Computed values

formula	symmetry	system	method	remark	result
tolovkite (IrSSb)	-	(001) surface, t_film = 15.1 Å	DFT-HSE06	-	electron affinity 4.29 eV
LaSiZn	P63/mmc	neutral C at an interstitial site, 36-site supercell	vdW-DF-cx	-	mean density of states in a window of roughly ±0.4 eV centred on EF 0.519 states/eV per atom
CdIn4P4S	R3m	Ge substituting for In (site 4 of 4), 1 in 16	DFT-r2SCAN	-	energy of substitution 1.53 eV
Ca3Mg7Zn2	C2/m	neutral Mg vacancy (6-fold site), 36-site supercell	DFT-PBEsol	-	mean outward relaxation of the nearest neighbours around the defect -0.031 Å; largest displacement of a host atom 0.042 Å
AsBr6Cs2Na	Fm-3m	neutral Br vacancy, 30-site supercell	DFT-r2SCAN	-	net spin magnetization integrated over the cell 1 Bohr magnetons; max. atomic spin moment ms 0.512 Bohr magnetons
Pt4NiAg	P4/mmm	(110) surface, 7.8 Å film	DFT-HSE06	doubtful: it includes the strain energy of another functional's geometry	surface energy γ 1.74 J/m2
Co3Ga2Gd	P6/mmm	neutral Gd vacancy (6-fold site), 36-site supercell	DFT-r2SCAN	-	mean density of states in a window of roughly ±0.4 eV centred on EF 0.656 states/eV per atom; degree of spin polarisation around EF -24.53 %; max. atomic spin moment ms 6.896 Bohr magnetons
Mg15Sc	P-6m2	Zn replacing Mg (site 3 of 5), site fraction 1/45	SCAN+rVV10	-	mean density of states in a window of roughly ±0.4 eV centred on EF 0.468 states/eV per atom